PET-OMAD-S (machine-learned potential) run on tungsten molybdenum nitride (WMoN₂) (P3m1), (112̄0) surface, 4.4 Å thick finished: specific surface energy = 1.64 J m-2
DFT (PBE) run on TiMoC (P3m1), neutral Mo vacancy, 27-atom cell, from the pure elements finished: formation energy E_f = 3.94 eV
PBE+D3 run on Li₄GeSiS₆ (Cm), (010) surface, 5.9 Å thick finished: VBM depth below vacuum = 5.82 eV
PET-OMat-S (machine-learned potential) run on CoCuSi2 (Pmn21), (010) surface, 15.6 Å film finished: specific surface energy = 1.58 J m-2